DFT results

HSE06 run on interstitial H near the GeO2/Ge(110) interface, d = 1.3 Å from interface 2 into a-GeO2, bonding: 1 O (q = +1), 1 O (q = -1) (remark: one site in one model; a metastable level; its rebonding leaves an atom further out short of a bond; the H stays a proton, with its electrons on the stack's own atoms; its depth differs with its charge; this method missed its lab check) finished: (0/-1) charge transition level above the Ge VBM = 0.56 eV, E_c − E(0/-1), Ge = 0.10 eV, ε(0/-1) − E_VBM, a-GeO2 = 3.95 eV, E_CBM(a-GeO2) − ε(0/-1) = 1.24 eV
r2SCAN run on oxygen vacancy (V_O) in the vicinity of the Al2O3/Ge(001) interface, lower Ge(001) face, interface 2 with a-Al2O3, site 6.0 Å into the Al2O3, bonded to 3 Al (remark: one site in one model; one charge is only metastable; not converged with the cell's size; the same calculation in HSE06 missed its lab check) finished: (+1/0) charge transition level above the Ge VBM = 1.33 eV
HISS run on oxygen vacancy (V_O) in the vicinity of the HfO2/Ge(001) interface, lower Ge(001) face, interface 2 with a-HfO2, site 3.5 Å into the HfO2, bonded to 3 Hf (remark: one site in one model; the defect moves or rebonds away from this site; a lower structure may be missing; the same calculation in HSE06 missed its lab check) finished: (+2/0) charge transition level above the Ge VBM = 0.69 eV